DFT results

orthorhombic SnGe2SiO8 in Imm2 was studied in r2SCAN meta-GGA, where its harmonic mean of the directional hole effective masses equals 1.408 m_e and its energy relative to the Cmmm ordering equals 6.929 meV per atom.
Within DFT (PBE), monoclinic Sc2GeSiO7 in Cm (sheared by +1.5% between the [010] and [001] axes) is found to have a strain energy per atom of 0.644 meV per atom and a shear stress τ of 1.110 GPa.
A sheet of V2CO2 was studied in DFT (PBE), where its work function Φ equals 6.72 eV.
Within Stillinger-Weber (force field), orthorhombic Cd4S2TeSe in Amm2 is found to have an average volume per atom of 27.7 Å³ per atom.
orthorhombic Cu2CdSnTe2S2 in Fmm2 (under biaxial strain of +2% in the (001) plane) was studied in r2SCAN meta-GGA, where its strain energy per atom equals 3.943 meV per atom and its average in-plane stress (σxx + σyy)/2 (tensile > 0) equals 1.219 GPa.
Within MACE-MPA-0 (machine-learned potential), TaNb7P8 in P2/m (remark: without LO-TO splitting) is found to have a highest optical phonon frequency at Γ of 373 cm^-1.
tetragonal Li3PS4 (lithium tetrathiophosphate) in I-42m (under biaxial strain of +1.5% in the (110) plane) was studied in GLLB-SC (remark: doubtful), where its harmonic mean of the directional hole effective masses equals 1.823 m_e.
A 2D slab of Sb2Te3 (diantimony tritelluride) was studied in rSCAN, where its valence band maximum below the vacuum level equals 5.23 eV.
Within PET-OMat-S (machine-learned potential), tetragonal Cu3VO4 (copper(I) orthovanadate) in I-42m (at 6 GPa) is found to have an average volume per atom of 11.4 Å³ per atom.
monoclinic PdRu3GeSi3 in Pm was studied in DFT (PBEsol), where its density of states within about 0.2 eV of the Fermi energy equals 0.489 states/eV per atom.
Within DFT (PBEsol), trigonal In3AlGa2N6 in P31m (+1.5% uniaxial strain parallel to [0001]) is found to have a harmonic mean of the directional hole effective masses of 0.219 m_e, a strain energy per atom of 2.499 meV per atom and an applied uniaxial stress (σ > 0 for tension) of 4.042 GPa.
Within DFT (PBE), rhombohedral Sr2SiCO6 in R32 (under biaxial strain of +2% in the (0001) plane) is found to have a minimum optical phonon frequency ω_min at the Γ point (imaginary modes negative) of 88.74 cm^-1.
NbWS4 in Cm (+2.4% biaxial strain in the (100) plane, other dimensions held) was studied in PBE+D3(BJ), where its mean nearest-neighbour distance equals 2.432 angstrom, its shortest S nearest-neighbour distance equals 2.419 angstrom and its maximum first-shell S–neighbour separation r_max equals 2.491 angstrom.
orthorhombic In4AlP2Sb3 in Imm2 (under biaxial strain of +1% in the (001) plane) was studied in r2SCAN meta-GGA, where its strain energy per atom equals 1.434 meV per atom and its average in-plane stress (σxx + σyy)/2 (tensile > 0) equals 0.760 GPa.
Within SevenNet-l3i5 (machine-learned potential), tetragonal FeAu2Ni in P4/mmm (remark: doubtful: it relaxed to a cell whose proportions differ from the given one's by over 8%) is found to have a formation energy from the elements of 0.23 eV per atom.
tetragonal CoNi4Si10 in I4/m was studied in DFT-LDA, where its minimum optical phonon frequency ω_min at the Γ point (imaginary modes negative) equals 186.0 cm^-1.
Within BLYP, orthorhombic TiNb3Ru4 in Cmmm is found to have a density of states within about 0.2 eV of the Fermi energy of 1.036 states/eV per atom.
Within HSE06 hybrid DFT, a 2D slab of MgGeI4 is found to have a valence band maximum below the vacuum level of 6.22 eV.
monoclinic RbOH (rubidium hydroxide) in P2_1/m (under biaxial strain of +1.5% in the (010) plane) was studied in DFT (PBEsol), where its average volume per atom equals 16.8 Å³ per atom.
Within SevenNet-l3i5 (machine-learned potential), orthorhombic WV3O8 in Cmmm is found to have an average volume per atom of 11.0 Å³ per atom.
Within r2SCAN meta-GGA, rhombohedral SrFe2HfO6 in R3 (under biaxial strain of +1% in the (0001) plane) is found to have a net magnetization of 0.00 μB/atom.
Heusler LuAu2In was studied in DFT (PBE), where its density of states within about 0.2 eV of the Fermi energy equals 0.416 states/eV per atom and its Fermi-surface average of vF equals 9.083 10⁵ m/s.
Within DFT (PBE), tetragonal BaPbHf2O6 in P4/mmm is found to have a theoretical smallest direct gap of 3.586 eV.
orthorhombic CaHfCo5Ni5 in Cmm2 was studied in SCAN, where its density of states within about 0.4 eV of the Fermi energy equals 0.887 states/eV per atom, its spin polarisation near the Fermi level equals -60.55 % and its largest local magnetic moment (spin contribution) equals 1.736 μ_B.